Computed values

When a surface Al atom (bonded to F and 3 O; 1.6 Å below the adsorbate-free surface's top heavy atom) beside intact adsorbed aniline on amorphous Al2O3 with a surface fluorine density of 7.2 nm⁻² (coverage 0.90 × 10¹⁴ cm⁻²) is calculated with HSE06 ΔSCF on r²SCAN+rVV10 geometries (remark: its lab check passed, but had no case like this; one small patch, and a learned potential made the glass; the surface is metastable, as it has a lower form; its calibration, in a metal, may not carry over; a bond of the surface opens), the binding energy Eb of the aluminum 2p3/2 level with respect to the vacuum level of the surface without adsorbates (calibrated to one measured line) is 81.14 eV.